HSE06 ΔSCF gives a Si atom (bonded to 1 H at 1.50 Å and 4 O at 1.69 to 1.74 Å; bonded to the added H; 5.1 Å into the amorphous SiO2 from the interface at the C face (000-1) of 4H-SiC) at interstitial H (charge -1; 4.7 Å into the amorphous SiO2 from the interface at the C face (000-1) of 4H-SiC) in a stack of SiO2 on the polar faces of 4H-SiC (remark: atoms' shifts narrowly missed their lab check; one small model of the interface; the frozen core made Si's shifts 12% too large in test molecules) a Si 2p CLS vs. the same atom with the defect absent of -2.34 eV.